Simulation summary

| Crystal | Space group | Case | Theory | Surface energy σ [J/m²] |
|---|---|---|---|---|
| WReB | Ima2 | (121) surface | r2SCAN | 3.02 |